compound & space group & system & theory & remark & result \\
\hline
α-cristobalite SiO2(101) with 4.9 Q3 silanols (single Si-OH) per nm² & - & reaction O-Hf(OMe)3* + H2S → O-Hf(OMe)2(SH)* + MeOH (co-reactant's ligand exchange; following O-H* + Hf(OMe)4 → O-Hf(OMe)3* + MeOH; the grafted Hf is bonded to one O and one OH of the surface), 1.63 nm² cell & r2SCAN+rVV10 & this method missed its lab check on barriers & activation barrier (from the adsorbed state) 0.21 eV; transition-state energy (relative to the separated reactants) -0.27 eV; reverse barrier (from the adsorbed products) 0.32 eV; overall barrier (largest rise from any state to a later one, desorption included) 0.89 eV \\
amorphous In-Zn oxide (In:Zn = 1:1) & - & In atom (neighbours O at 2.11, 2.16, 2.20, 2.27 and 2.36 Å; H at 1.96 Å; nearest metal Zn at 3.38 Å; 1.96 Å from the defect) at an O vacancy holding two H (charge +2; as one H on metal and a hydroxyl; the missing O was bonded to 4 In; nearest metals In at 2.0 Å, In at 2.1 Å, In at 2.4 Å, In at 2.6 Å and In at 3.5 Å) & r2SCAN ΔSCF & not checked against measurements; a learned potential made the glass; without the cell's charged background, about 0.2 eV higher per unit of positive charge & core-level In 3d binding-energy shift (relative to its element's mean in the defect-free film) 0.00 eV \\
aqueous half-reaction [VF4(H2O)2]⁻ + e⁻ ⇌ [VF4(H2O)2]²⁻ & - & - & r2SCAN-D4/SMD//B3LYP-D4 with 12 explicit outer waters & the method's mean absolute error on like measurements is 0.30 V & standard reduction potential vs SHE -1.16 V \\
single Pb atom on free-standing graphene with a six-atom vacancy (one ring removed) whose 6 edge atoms are substituted by O & - & where it lands & r2SCAN+rVV10 & - & Bader charge of Pb 0.84 e; shortest Pb-O distance 2.81 Å \\
InP & F-43m & in tension along [221], other stresses relaxed & DFT-r2SCAN & - & transverse strain (perpendicular to the load and to [1-10], at 1% tensile strain) -0.4 %; transverse strain (perpendicular to the load and to [1-10], at 2.5% tensile strain) -1.1 %; transverse strain (perpendicular to the load and to [1-10], at 5% tensile strain) -2.1 %; transverse strain (perpendicular to the load and to [1-10], at 7.5% tensile strain) -3.3 %; transverse strain (perpendicular to the load and to [1-10], at 10% tensile strain) -4.4 %; transverse strain (perpendicular to the load and to [1-10], at 12.5% tensile strain) -5.6 % \\
monoclinic HfO2(-111) hydroxylated to 2.3 bridged and 2.3 terminal OH groups/nm² & - & O atom (in CO2; bonded to C, and to Hf of the surface; one of 2 alike) of reacted CO2 (turned into CHO3 (with OH from the slab, on Hf)), coverage 0.76 per nm² & r2SCAN ΔSCF on r2SCAN+rVV10 geometries & not checked against measurements; other products may be lower & core-level O 1s binding-energy shift (relative to O bonded to C in gaseous CO2) -4.08 eV; initial-state part of the O 1s shift (relative to O bonded to C in gaseous CO2) -1.73 eV; final-state (screening) part of the O 1s shift (relative to O bonded to C in gaseous CO2) -2.35 eV \\
clean (110)-oriented NiAl surface & - & I atom (in I3Ti; bonded to Ti, and to Ni of the surface) of reacted TiI4 (split into I3Ti (on Ni) and I (on Al and Ni)), coverage 1.08 per nm² & PBEsol ΔSCF on r2SCAN+rVV10 geometries & not checked against measurements; other products may be lower & core-level I 3d5/2 binding-energy shift (relative to I bonded to Ti in gaseous titanium tetraiodide, after adding the adsorbate-free surface's work function) -1.54 eV \\
hydroxylated (111) surface of bixbyite-type In2O3 with a bridging OH coverage of 3.4 nm⁻² & - & S atom (in C2H5S; bonded to C, and to 2 In of the surface) of the adsorbed product of the step OH* + EtSH → SEt* + H2O, coverage 0.56 per nm² & r2SCAN on r2SCAN+rVV10 geometries & the product may have lower forms & Bader charge of S (ground state) -0.55 e; Bader charge of S (with the core hole, counting its charge) -0.33 e; adsorbate's gain of Bader electrons with the core hole (which overstates the charge transfer) 0.40 \\
amorphous In-Zn oxide (In:Zn = 2:1) & - & O vacancy holding two H (charge +1; as two H on metals; the missing O was bonded to 3 In and 1 Zn; nearest metals In at 2.2 Å, In at 2.2 Å, In at 2.5 Å, Zn at 2.6 Å and In at 3.3 Å) & DFT-HSE06 & not checked against measurements; a learned potential made the glass; the structure isn't a minimum in HSE06 & energy relative to the mean of the two neighbouring charge states (positive if this form is never stable) 2.31 eV \\
Pca2_1 Hf0.5Zr0.5O2 (001) slab in vacuum (6 cation layers) & - & polar axis c, Hf and Zr in alternate planes, 1×2 cell, with 1 × (F⁻ added on the positive face and O replaced by F on the negative face) per 53 Å² cell & HSE06 on r2SCAN+rVV10 geometries & not checked against measurements; the k-mesh can miss a band edge & ionisation energy (polarization's positive face) 8.44 eV; ionisation energy (polarization's negative face) 8.50 eV; electron affinity (polarization's positive face) 3.80 eV; electron affinity (polarization's negative face) 3.87 eV; calculated band gap (counting any surface states) 4.64 eV \\
the aqueous cleavage of the Ge-Ge bond of Ge(OH)3-GeH3 (a cluster model of germanium) by OH⁻ & - & 3 further explicit waters, etchant at 1 mol/L, associative path & ωB97M-V/SMD//B3LYP-D4 & this method missed its lab check; ωB97M-V's barriers for Ge and SiGe are far above those from measured etch rates & Gibbs energy barrier at 25 °C (largest rise from the reactants or any minimum reached first) 77.4 kJ/mol; log10 of the Eyring rate per bond in s⁻¹ (25 °C, 1 mol/L of etchant) -0.8; log10 of the second-order Eyring rate constant per bond in L mol⁻¹ s⁻¹ (25 °C, dilute limit) -0.8 \\
hexagonal GaN & - & manganese on the gallium site, charge +2, spin 1, about C3v symmetry, nucleus: Ga with 4 N at 1.93 to 2.04 Å, 3.21 Å from the atom with the most spin, mean of 3 alike & DFT-HSE06 & the isotropic part lacks core polarization & principal ⁶⁹Ga hyperfine value (smallest in size) 19.9 MHz; principal ⁶⁹Ga hyperfine value (middle in size) 20.0 MHz; principal ⁶⁹Ga hyperfine value (largest in size) 25.1 MHz \\
gas-phase reaction Hf(CH3O)3Cp + SiH3OH → Hf(OSiH3)(CH3O)2Cp + CH3OH & - & second reactant: a molecular model of a lone silanol, in its smallest model; surface modeled: silica & ωB97M-V//ωB97X-D3(BJ) & - & Eckart tunneling factor at the highest transition state (100 °C) 1; Eckart tunneling factor at the highest transition state (200 °C) 1; Eckart tunneling factor at the highest transition state (300 °C) 1; Eckart tunneling factor at the highest transition state (400 °C) 1 \\
antiparallel stack of one upper SnS2 layer and one lower GaSe layer with the AbbA AcB stacking pattern & - & sites lettered from the bottom, anions in capitals, strained to a common lattice & HSE06-D3(BJ) on r2SCAN+rVV10 geometries & not checked against measurements & electrostatic potential step (vacuum above minus below) 4.4 mV \\
aqueous equilibrium [Sb(OH)4]⁻ + C2H2O4 ⇌ [Sb(C2O4)(OH)2]⁻ + 2 H2O & - & ligand, in any protonation state: oxalate & ωB97M-V/SMD//B3LYP-D4 with 12 explicit outer waters & not checked against measurements, and ωB97M-V/SMD's mean absolute error on binding constants is 1.8 log units & log10 of the equilibrium constant at 25 °C 16.2; standard Gibbs energy of reaction at 25 °C -92.4 kJ/mol \\
interstitial Ru atom in a-SiO2 with an OH:Si ratio of 1:6 & - & charge 0, mean over cells & DFT-r2SCAN & the glass is a bond-switching model & Bader charge of Ru (at the start of migration) 0.62 e; net spin moment (at the start of migration) 1.3 μB; distance from Ru to its nearest atom (at the start of migration) 1.72 Å; strain energy of the glass (at the start of migration) 5.93 eV \\